Simulation summary

| compound | system | method | remark | result |
|---|---|---|---|---|
| α-cristobalite SiO2(101) with 4.9 single silanols per nm² | reaction O-Zr(NEtMe)3* + H → O-Zr(NEtMe)2(NMeCHMe)* + H2 (hydrogen abstraction by a radical; following O-H* + Zr(NEtMe)4 → O-Zr(NEtMe)3* + HNEtMe; the grafted Zr is bonded to one O and one OH of the surface), 1.63 nm² cell | r2SCAN+rVV10 | not checked against measurements | energy of the separated products relative to the separated reactants -0.82 eV; net energy change for adsorption plus surface reaction, starting from separated reactants and excluding product desorption -0.85 eV; energy change on desorption of the product molecule (adsorbed → gas) 0.03 eV |
| unpassivated W(110) surface | reaction SiH2* → SiH* + H* (further dissociation; following SiH4 → SiH3* + H* and then SiH3* → SiH2* + H*; the grafted Si is bonded to four W of the surface), in-plane supercell area 1.13 nm² | rev-vdW-DF2//r2SCAN+rVV10 | not checked against measurements | energy change of the reaction -0.38 eV |
| a-SiBCN containing 8 at.% H (Si$_{28}$B$_{24}$N$_{54}$C$_{8}$H$_{10}$ cell) | reaction B-C + CH3OH → B-OCH3 + H-C of one molecule with one B-C bond, one site chosen for a low TS energy: bond length 1.53 Å, B under attack bound to 2 N and 1 C, departing C bound to 2 B and 2 Si at 86°, 113° and 129° from the bond | rev-vdW-DF2 on r2SCAN+rVV10 geometries | the same calculation in r2SCAN+rVV10 missed its lab check on reaction energies; the glass is a bond-switching model; this glass's gap and easiest reactions may be those of defects | ΔE$_{r}$ with respect to the isolated gas molecule and the empty glass host (exothermic if < 0) -0.36 eV |
| Al–F scission in adsorbed Al(N(CH$_{3}$)$_{2}$)3F yielding surface-bound Al(N(CH$_{3}$)$_{2}$)3 and F fragments on Al/Ru-terminated RuAl(110) | - | r2SCAN+rVV10//rev-vdW-DF2 | this method puts whole depositions too far uphill; the slab's lower magnetic state isn't used | reaction energy at infinite separation of the adsorbed species 0.44 eV |
| NH$_{3}$* dissociation to NH$_{2}$* + H* on CH$_{2}$CHCH$_{2}$/Ir(211) with 1.8 CH$_{2}$CHCH$_{2}$ species/nm² | slab cell with a surface area of 1.09 nm² | r2SCAN+rVV10//rev-vdW-DF2 | not checked against measurements | reaction energy at infinite separation of the adsorbed species -0.77 eV |
| surface reaction Co(CH$_{2}$CHCH$_{2}$)(CO)$_{3}$* + H* ⟶ Co(CO)$_{3}$* + CH$_{3}$CHCH$_{2}$* on the Co/Si-terminated CoSi$_{2}$(110) slab | - | optB88-vdW//rev-vdW-DF2 | this method puts whole depositions too far uphill; an adsorbed state has a lower form, perhaps behind a barrier | reaction energy at infinite separation of the adsorbed species -2.96 eV |
| bare GaAs(110) | etch step (*As)2(*AsH)GaF → the surface without it + GaF(g) (GaF leaving; once the site has reacted with 1 HF), 1.35 nm² cell | rev-vdW-DF2//r2SCAN+rVV10 | not checked against measurements; it's only for a move to another site | reaction energy with the products still on the surface, before desorption 1.21 eV |
| elementary step CH$_{2}$CH* + O* → C$_{2}$H$_{2}$* + OH* on Rh(100) | - | RPBE//rev-vdW-DF2 | not checked against measurements | reaction energy at infinite separation of the adsorbed species -0.73 eV |
| a-Nb$_{2}$O$_{5}$ | reaction Nb-O + CH3OH → Nb-OCH3 + H-O of one molecule with one Nb-O bond, lowest value found among bonds of this type | rev-vdW-DF2 on r2SCAN+rVV10 geometries | the same calculation in r2SCAN+rVV10 missed its lab check on reaction energies; a learned potential made the glass; the search is unsure in glasses with a metal; the attacked bond doesn't fully break | ΔE$_{r}$ with respect to the isolated gas molecule and the empty glass host (exothermic if < 0) -0.73 eV |
| Ta(110) with 0.8×10¹⁴ cm⁻² Cl adsorbed on the terrace | etch step *TaOCl + *Cl → TaOCl2(g) (the Ta is an adatom, and takes Cl from the terrace), 1.23 nm² slab cell | r2SCAN+rVV10 | not checked against measurements; the open-shell product is less sure | reaction energy to the separated products 5.90 eV; energy of the desorbed gaseous product relative to its adsorbed state 5.29 eV; product desorption energy, starting from its lowest-energy adsorption mode found 5.47 eV |
| bond scission in MoOBr$_{3}$* yielding MoBr$_{3}$* + O* on hexagonal MoSi$_{2}$(10$\bar{1}$1) terminated by Si atoms | - | r2SCAN+rVV10//rev-vdW-DF2 | this method puts whole depositions too far uphill; the surface itself rearranges | reaction energy at infinite separation of the adsorbed species -0.22 eV |
| a-GeSe | reaction Ge-Se + HCl → Ge-Cl + H-Se of one molecule with one Ge-Se bond, one site chosen for a low-lying TS, d(Ge–Se) = 2.55 Å, ∠Ge–Se–Ge = 107°, 2 Se on the attacked Ge, 2 Ge on the leaving Se | r2SCAN on r2SCAN+rVV10 geometries | the same calculation in r2SCAN+rVV10 missed its lab check on reaction energies; a learned potential made the glass; the attacked bond doesn't fully break | ΔE$_{r}$ with respect to the isolated gas molecule and the empty glass host (exothermic if < 0) 0.35 eV |
| fragmentation of surface-bound Mo(NH$_{3}$)P(PF$_{3}$)$_{3}$ into surface-bound Mo(NH$_{3}$)P(PF$_{3}$)$_{2}$ and PF$_{3}$ on the (001) face of beta-Mo$_{2}$N terminated by molybdenum and nitrogen | - | r2SCAN+rVV10//rev-vdW-DF2 | this method puts whole depositions too far uphill | reaction energy at infinite separation of the adsorbed species -1.04 eV |
| the reaction Al(CH3)2Cl* → Al(CH3)Cl* + CH3* on Al-terminated NiAl(100) | - | RPBE//rev-vdW-DF2 | this method puts whole depositions too far uphill | reaction energy at infinite separation of the adsorbed species -0.60 eV |
| elementary step CH$_{3}$OH* + I* → CH$_{3}$O* + HI* on Mo(111) | - | optB88-vdW//rev-vdW-DF2 | not checked against measurements | reaction energy at infinite separation of the adsorbed species 1.32 eV |
| CH$_{3}$CCHCCH$_{2}$* → CH$_{2}$CCHCCH$_{2}$* + H* on Al/Cu-terminated η2-CuAl(001) (axes b < c < a) | - | r2SCAN+rVV10//rev-vdW-DF2 | not checked against measurements | reaction energy at infinite separation of the adsorbed species 0.57 eV |
| mono-F-terminated diamond(111) (one F per top C) | etch step (*C)3CF + F(g) → (*C)2CF2 + *C• (F• breaking the C-C back bond), 0.88 nm² slab cell | RPBE//r2SCAN+rVV10 | not checked against measurements; its electronic state is in doubt | E(product) − E(separated reactants) 5.39 eV |
| reaction Hf(cyclo[CCHCHCHCH])Cl3* → HfCl3* + cyclo[CCHCHCHCH]* on Si-terminated HfSi(210) (axes b < c < a) | - | RPBE//rev-vdW-DF2 | this method puts whole depositions too far uphill; an adsorbate's ring lies on the surface, and has nearly left its metal | reaction energy at infinite separation of the adsorbed species -0.49 eV |
| reaction Ti(CH3)2(Cp)* → Ti(CH3)(Cp)* + CH3* on Si/Ti-terminated C54-TiSi2(131) (axes a < b < c) | - | optB88-vdW//rev-vdW-DF2 | this method puts whole depositions too far uphill | reaction energy at infinite separation of the adsorbed species -0.48 eV |
| H-covered 4H-SiC(0001) | reaction SiH2(g) + H* → SiH3* (insertion in a surface bond) at a surface Si atom, in-plane supercell area 0.98 nm² | r2SCAN+rVV10 | not checked against measurements; a structure isn't fully relaxed | reaction energy at the most stable site found, from separated reactants to product -2.65 eV |
| a-HfAl$_{2}$O$_{5}$ | reaction Hf-O + NH3 → Hf-NH2 + H-O of one molecule with one Hf-O bond, for one 2 Å bond chosen as representative, with 7 O around the Hf under attack and 1 Al plus 2 Hf around the leaving O, at 103° and 121° to the bond | r2SCAN on r2SCAN+rVV10 geometries | the same calculation in r2SCAN+rVV10 missed its lab check on reaction energies; a learned potential made the glass; other bonds change too; the search is unsure in glasses with a metal; the attacked bond doesn't fully break | ΔE$_{r}$ with respect to the isolated gas molecule and the empty glass host (exothermic if < 0) 1.90 eV |
| Al(CH$_{3}$)$_{2}$Cl* → Al(CH$_{3}$)$_{2}$* + Cl* on Al/Co-terminated CoAl(110) with 6.6 preadsorbed CH$_{3}$ per nm² | slab cell with a surface area of 0.91 nm² | optB88-vdW//rev-vdW-DF2 | this method puts whole depositions too far uphill; the layer rearranges into a higher form than its reference, and a lower one may exist; an adsorbed state may be short-lived | reaction energy at infinite separation of the adsorbed species 0.05 eV |
| GaN(0001), with OH on three in four of the top Ga atoms and H$_{2}$O on the rest | reaction O-H* + Si2Cl6 → O-Si(SiCl3)Cl2* + HCl (first ligand exchange; SiCl3 = trichlorosilyl), in-plane supercell area 1.05 nm² | ωB97M-V//r2SCAN+rVV10 | not checked against measurements; the polar slab has an unscreened field | overall reaction energy, from separated reactants to separated products -0.75 eV |
| bare tetragonal W2N(001), of the β-Mo2N type | etch step HCl(g) → Cl (on 1 W) + H (on 1 W) (HCl splitting its H-Cl bond, starting over W and N), 1.46 nm² cell | r2SCAN+rVV10 | not checked against measurements; the surface is metastable, as it has a lower form | E(product) − E(separated reactants) -2.85 eV |
| Ge(111), with one H on each top Ge atom | etch step (*Ge)3GeH + F2(g) → (*Ge)2GeHF + *GeF (F2 breaking the Ge-Ge back bond), 1.25 nm² cell | HSE06-D3(BJ)//r2SCAN+rVV10 | not checked against measurements | E(product) − E(separated reactants) -5.04 eV |
| decomposition of CH$_{2}$C* to CHC* and H* on the Sc/Si-terminated (010) surface of ScSi indexed with c < a < b | - | r2SCAN+rVV10//rev-vdW-DF2 | not checked against measurements | reaction energy at infinite separation of the adsorbed species 0.18 eV |
| H-passivated AlN(0001), except at the reaction site | reaction OH* + H* → H2O(g) (recombinative desorption) at two neighbouring top atoms (Al-OH and Al-H), fractional H surface coverage 0.75, slab supercell with 1.00 nm² surface area per side | RPBE//r2SCAN+rVV10 | not checked against measurements | reaction energy to the separated products 3.25 eV; reaction energy ΔE before by-product desorption, products adsorbed 2.02 eV; energy needed to release the adsorbed product into the gas phase 1.23 eV |
| reaction SiF$_{4}$* → SiF$_{3}$* + F* on Si-terminated MnP-type RhSi(011) (axes b < a < c) precovered with 15.2 Si per nm² | slab cell with a surface area of 1.58 nm² | optB88-vdW//rev-vdW-DF2 | not checked against measurements | reaction energy at infinite separation of the adsorbed species -0.65 eV |
| H-passivated InN(0001), except at the reaction site | reaction CH3* + H* → CH2* + H2(g) (elimination from an adsorbed fragment; the group's H leaves with the other site's H) at two neighbouring top atoms (In-CH3 and In-H), fractional H surface coverage 0.75, slab supercell with 1.30 nm² surface area per side | RPBE//r2SCAN+rVV10 | not checked against measurements | reaction energy to the separated products 1.37 eV; reaction energy including product desorption, at the best site found 1.29 eV; reaction energy ΔE before by-product desorption, products adsorbed 1.41 eV; energy needed to release the adsorbed product into the gas phase -0.05 eV |
| non-crystalline SiC hydrogenated to 42 at.% H (cell formula Si$_{40}$C$_{44}$H$_{60}$) | reaction Si-C + H2S → Si-SH + H-C of one molecule with one Si-C bond, averaged over 3 representative bonds | r2SCAN on r2SCAN+rVV10 geometries | the same calculation in r2SCAN+rVV10 missed its lab check on reaction energies; the glass is a bond-switching model; many such bonds gave no path | ΔE$_{r}$ with respect to the isolated gas molecule and the empty glass host (exothermic if < 0) 2.16 eV |
| SiHF* → SiH* + F* on Si/Ti-terminated Ti$_{5}$Si$_{3}$(0001) | - | optB88-vdW//rev-vdW-DF2 | not checked against measurements; the program warned about an electronic state | reaction energy at infinite separation of the adsorbed species -0.93 eV |
| a-GeS$_{2}$ | reaction S-S + HCl → S-Cl + H-S of one molecule with one S-S bond, at one typical 2.06 Å bond, attacked S bonded to 1 S and 1 Ge, leaving S bonded to 1 S and 1 Ge at 95° to the bond | rev-vdW-DF2 on r2SCAN+rVV10 geometries | the same calculation in r2SCAN+rVV10 missed its lab check on reaction energies; a learned potential made the glass | ΔE$_{r}$ with respect to the isolated gas molecule and the empty glass host (exothermic if < 0) 0.38 eV |